Computed values

* OH-terminated amorphous SiO2 (4.1 OH nm⁻²), (ethylcyclopentadienyl)(pyrrolyl)ruthenium adsorbed on a full inhibitor layer of (dimethylamino)trimethylsilane (bound by SiMe3(NMe2) + H* → SiC3H9* + C2H7N; 2.8 per nm²), surface cell area 1.45 nm²: transition-state theory on r2SCAN+rVV10 (remark: not checked against measurements; one patch of a glass that a learned potential made; the slab has a lower form; with estimated vibrations) log10 of the rate constant for non-dissociative desorption in s⁻¹ at 150 °C 11.9
* OH-terminated amorphous HfO2 (6.7 OH nm⁻²), reaction O-H* + Mo(cht)(CO)3 → O-Mo(CO)3(cht·H)* (Mo(cht)(CO)3 = tricarbonyl(cycloheptatriene)molybdenum), surface cell area 1.19 nm²: HSE06-D3(BJ)//r2SCAN+rVV10 (remark: r2SCAN+rVV10 missed its lab check on barriers; a higher saddle may lie on the way; a lower path may exist; one patch of a glass that a learned potential made) activation barrier from the adsorbed state 1.88 eV, saddle-point energy relative to the isolated reactants 0.48 eV
* clean (100)-oriented TiN surface, reaction [C4H9S]* + MoO2(acac)2 → acac* + [C4H9S]MoO2(acac) (MoO2(acac)2 = bis(acetylacetonato)dioxomolybdenum) at a full inhibitor layer of butanethiol (bound by BuSH → C4H9S* + ½ H2; 5.6 per nm²), less one molecule per cell,, surface cell area 1.78 nm²: r2SCAN+rVV10 (remark: not checked against measurements; a higher saddle may lie on the way; a structure isn't fully relaxed; from a constrained structure, not a true saddle; its electronic state is in doubt; the reference layer relaxed to a lower form) activation barrier from the adsorbed state 2.68 eV
* bare (111) face of copper, reaction Hf(MeCp)2Me2 → C14H19Hf* + H* (by C-H scission; Hf(MeCp)2Me2 = dimethylbis(methylcyclopentadienyl)hafnium), surface cell area 1.48 nm², p = 10 Pa: transition-state theory on optB88-vdW//r2SCAN+rVV10 (remark: r2SCAN+rVV10 missed its lab check on sticking probabilities) Arrhenius activation energy Ea with the adsorbed state as initial state, T = 250 °C 1.38 eV, log10 of the rate constant from the adsorbed state in s⁻¹ at 250 °C -0.5, log10 of the back-reaction rate constant in s⁻¹ at 250 °C 6.0, log10 of the probability of reaction per gas-surface collision at 250 °C -8.2
* bare Mo(110), reaction C4H10O3P* + H2 → BuPO3H2 + H* at a full inhibitor layer of butylphosphonic acid (bound by BuPO3H2 → PC4H10O3* + ½ H2; 5.9 per nm²), 1.54 nm² cell: optB88-vdW//r2SCAN+rVV10 (remark: r2SCAN+rVV10 missed its lab check on layers' densities and losses; other bonds change too) E(adsorbed products) − E(separated reactants) 1.22 eV, ΔE_rxn (separated reactants → separated products) 1.12 eV, by-product desorption energy -0.10 eV
* W(110), with half a layer of O in threefold hollows (2×1), reaction Hf(NMe2)4 → C8H23HfN4* + H* (by C-H scission, on the surface's metal atoms; Hf(NMe2)4 = tetrakis(dimethylamido)hafnium) at a full inhibitor layer of aniline (bound by aniline → C6H6N* + ½ H2; 3.5 per nm²), less one molecule per cell,, 1.70 nm² cell: rev-vdW-DF2//r2SCAN+rVV10 (remark: not checked against measurements) saddle-point energy relative to the isolated reactants -0.46 eV, activation barrier from the adsorbed state 0.44 eV, transition-state energy difference between the inhibited and uninhibited surfaces (inhibited − uninhibited, each at its best site) 1.44 eV
* bare (0001) face of ruthenium, reaction CH3S* + H2 → MeSH + H* at a full inhibitor layer of methanethiol (bound by MeSH → CH3S* + ½ H2; 6.3 per nm²), surface cell area 1.57 nm², p = 10 Pa: transition-state theory on rev-vdW-DF2//r2SCAN+rVV10 (remark: r2SCAN+rVV10 missed its lab check on layers' densities and losses; the loss may only thin the layer) log10(r_net / s⁻¹) per site at 150 °C, competing reactions neglected -9.9, log10(r_net / s⁻¹) per site at 250 °C, competing reactions neglected -6.6, log10(r_net / s⁻¹) per site at 350 °C, competing reactions neglected -4.5, log10(r_net / s⁻¹) per site at 450 °C, competing reactions neglected -2.9
* OH-terminated amorphous Ta2O5 (4.7 OH nm⁻²), reaction O-H* + MoCl5 → O-MoCl4* + HCl at a full inhibitor layer of ethanol (bound by EtOH + OH* → C2H5O* + H2O; 4.7 per nm²), less one molecule per cell,, surface cell area 1.27 nm², p = 10 Pa: transition-state theory on HSE06-D3(BJ)//r2SCAN+rVV10 (remark: not checked against measurements; a surface atom is drawn up, over an unknown barrier; from a constrained structure, not a true saddle; one patch of a glass that a learned potential made; the inhibitors move aside, over an unknown barrier; the slab has a lower form; the top may be a constrained point on the way into the layer; with estimated vibrations) log10(r_net / s⁻¹) per site at 250 °C, competing reactions neglected 2.9, log10(r_net / s⁻¹) per site at 400 °C, competing reactions neglected 2.5, log10(r_net / s⁻¹) per site at 550 °C, competing reactions neglected 2.2